Simulation summary

## oxygen adsorbed on Re(0001) strained by +3%
RPA (VASP, free layers: 2, k points: 12, layers: 4) results
O adsorption energy at 1/4 ML coverage: -3.81 eV